Computed values

AB-type thermal ALD of Ru on Ru(0001) (A = CpRu(CO)2Me, B = O₂), doses: 10 Pa for 2 s then 100 Pa for 10 s, with 5 s purges / a mean-field microkinetic model on r²SCAN+rVV10//rev-vdW-DF2 (worse than guessing on published processes) (remark: this model missed its lab check; the model has no sink for the precursor's carbon, so any that stays limits growth; no sign that the precursor is stable) / upper edge of the ALD window within the scanned range of 50 to 400 °C 400 °C
iridium thermal ALD on Ir(111), precursor Ir(CH₂CHCH₂)₃, second reactant O₂, third reactant CH₃OH, doses: 10 Pa for 2 s then 100 Pa for 10 s then 100 Pa for 10 s, with 5 s purges / a mean-field microkinetic model on optB88-vdW//rev-vdW-DF2 (worse than guessing on published processes) (remark: this model missed its lab check; the precursor already loosens a ligand as it lands; the model has no sink for the precursor's carbon, so any that stays limits growth; no sign that the precursor is stable) / upper edge of the ALD window within the scanned range of 50 to 400 °C 275 °C
thermal ALD of Rh on Rh(211) using Rh(acac)(CO)₂ and NH₃, doses: 10 Pa for 2 s then 100 Pa for 10 s, with 5 s purges, acac: acetylacetonate / a mean-field microkinetic model on rev-vdW-DF2 (worse than guessing on published processes) (remark: this model missed its lab check; every site acts as a step edge in the model; the precursor already loosens a ligand as it lands; the model has no sink for the precursor's carbon, so any that stays limits growth; no sign that the precursor is stable; saturation is unsure, as dense layers rebuild the surface; rests on which adsorbates are assumed to crowd each other; the precursor may go on decomposing, so the real window may end far lower; the film may be impure) / upper edge of the ALD window within the scanned range of 50 to 400 °C 400 °C